Computed values

| compound | space group | case | method | remark | result |
|---|---|---|---|---|---|
| GaSb | F-43m | Frank partial of vacancy type, Burgers vector 1/3⟨111⟩, line along ⟨110⟩, fault plane (111), lowest core structure found, dipole array with cores 18 Å apart | r2SCAN meta-GGA | the same calculation in HSE06 missed its lab check | energy of the highest occupied state above the bulk valence band maximum, taken over both cores, for a bulk band gap of 0.42 eV 0.04 eV; lowest unoccupied level relative to the bulk VBM (over both cores, bulk band gap 0.42 eV) 0.36 eV |
| pseudomorphic Ni on bare TaC(100) | - | - | r²SCAN+rVV10 | this method missed its lab check on wetting | film growth energy per atom for ML 1 with unstrained bulk metal as the reference (negative sign = wetting) 0.85 eV; incremental formation energy per atom of layer 2 vs. unstrained bulk metal 0.02 eV; incremental formation energy per atom of layer 3 vs. unstrained bulk metal 0.19 eV; surface energy change Δγ at 1 ML, with the film metal referenced to its bulk 1.38 J/m^2; cohesive energy per atom of the first monolayer on the substrate, including film–substrate bonding, vs. free atoms (positive = bound) 3.99 eV |
| AlF on Al/Ir-terminated IrAl(110) | - | - | optB88-vdW//rev-vdW-DF2 | the same calculation in rev-vdW-DF2 missed its lab check on binding energies | harmonic Gibbs free energy of adsorption at 10 Pa and 200 °C -1.90 eV; harmonic Gibbs free energy of adsorption at 10 Pa and 300 °C -1.67 eV; harmonic Gibbs free energy of adsorption at 10 Pa and 400 °C -1.44 eV |
| gas-phase reaction Zr(SiCl3)Cl3 → ZrCl3 + SiCl3 | - | - | PBE0-D3(BJ) | not checked against measurements | reaction enthalpy for bond cleavage at 298 K 232.5 kJ mol⁻¹; entropy of reaction, ΔS_rxn (T = 298 K, P = 1 bar) 176 J/(mol K) |
| clean Mo(110) vs. amorphous Al₂O₃ with 7.2 OH/nm² | - | initial uptake of GaCl3 after the inhibitor (dimethylamino)trimethylsilane (100 Pa; a full layer wherever it stays), at 10 Pa precursor | transition-state theory on optB88-vdW//r²SCAN+rVV10 (no better than guessing on published processes) | r2SCAN+rVV10 missed its lab check on sticking probabilities; first steps on ideal surfaces, not a film's selectivity; one patch of a glass that a learned potential made; the limits are for a further step that takes 1 s or no time; the slab has a lower form; this approach missed its lab check on selectivity; uptake on Mo(110) may be too high | lower limit of log10 of the uptake-rate ratio Mo(110)/Al₂O₃ at 150 °C 0.0; log10(uptake rate on Mo(110) / uptake rate on Al₂O₃) at 150 °C, upper limit 3.7 |
| gas-phase dissociation Ru(CO)4(NCMe)⁻ (in loosely held pieces) → Ru(CO)4⁻ + MeCN | - | NCMe: acetonitrile | ωB97M-V//ωB97X-D3(BJ) | not checked against measurements | dissociation energy D_0 0.43 eV |
| thermally driven atomic layer deposition of RhSi on RhSi(011) (MnP prototype, b < a < c, Si termination) with the [RhCl(CO)₂]2 half-cycle followed by the SiH₃N(CH₃)₂ half-cycle | - | doses: 10 Pa for 2 s then 100 Pa for 10 s, with 5 s purges | a mean-field microkinetic model on optB88-vdW//rev-vdW-DF2 (worse than guessing on published processes) | this model missed its lab check; growth from the precursor alone may be false; the model has no sink for the precursor's carbon, so any that stays limits growth; some by-products' volatility is assumed; saturation is unsure, as dense layers rebuild the surface; self-limited growth, with solid C favoured | net Rh gain per ALD cycle at a substrate temperature of 200 °C 1.2 atoms/nm²; net Si gain per ALD cycle at a substrate temperature of 200 °C 1.6 atoms/nm² |
| gas-phase reaction [AlMe2Et]2 → 2 AlMe2Et | - | - | ωB97M-V//PBE0-D3(BJ) | - | dissociation enthalpy at 298 K 90.3 kJ mol⁻¹; reaction Gibbs free energy at 298 K and 1 bar 15 kJ mol⁻¹; reaction Gibbs free energy at 500 K and 1 bar -33 kJ mol⁻¹; reaction Gibbs free energy at 700 K and 1 bar -80 kJ mol⁻¹ |
| monoclinic (P21/c) ZrO2 with Gd on 12.5% of the cation sites and compensating vacancies on 3.12% of the O sites | - | clamped to the polar phase's (001) plane at -2% biaxial strain, in its own lowest orientation, one quasi-random Zr28Gd4O62 cell | DFT (PBEsol) | not checked against measurements | εr^S (static, mean) 19.5; out-of-plane static dielectric constant (constant strain, long axis parallel to the film normal, twofold axis perpendicular to it) 17.2; mean optical dielectric constant 5.18; smallest principal component of the clamped static dielectric tensor 17.0; middle eigenvalue of the static dielectric tensor at fixed strain 20.2; highest principal static relative permittivity at constant strain 21.4 |
| Ru(0001)-(2×2) with 0.25 ML of O in hcp sites | - | N atom (bonded to 2 C and Zr, and to Ru of the surface) of intact adsorbed ZrCp(NMe2)3, at a coverage of 0.99/nm² | r²SCAN+rVV10 | - | minimum bond distance r_min(N–C) 1.46 Å; longest N–C bond 1.47 Å; r(N-Zr) 2.40 Å; adsorbate–surface N–Ru bond length 2.22 Å; z − z(top heavy atom of the adsorbate-free surface) 1.3 Å |
| atomic Si adsorbed on Si/Ti-terminated C54-TiSi2(131) (axes a < b < c) | - | - | rev-vdW-DF2 | this method missed its lab check | formation energy referenced to gas-phase SiH₄ and H₂ -0.83 eV |
| cyclo[C(CHCH)CHCHCHCH]_ads → cyclo[C(CHC)CHCHCHCH]_ads + H_ads at the rhodium (111) surface | - | - | r²SCAN+rVV10//rev-vdW-DF2 | the same calculation in rev-vdW-DF2 missed its lab check; the slab's lower magnetic state isn't used | Ea from the adsorbed reactant 0.56 eV |